(2×1) O/Mo(110) surface (1/2 ML O in 3-fold hollows) with an additional 3.6 adsorbed Cl per nm², A = 1.12 nm² per surface cell
functional: r2SCAN+rVV10
remark: a rebuilt layer, which a real surface needn't reach
mean net atomic charge (Bader) before modification, surface Mo that gains 1 added Cl neighbors: 0.49 e
mean Bader charge of surface Mo bonded to 1 added Cl, after modification: 0.58 e
mean length of the intact back bonds to Mo, O before the modification (surface Mo bonded to 1 Cl of the added atoms): 2.609 Å
mean length of the intact back bonds to Mo, O after the modification (surface Mo bonded to 1 Cl of the added atoms): 2.610 Å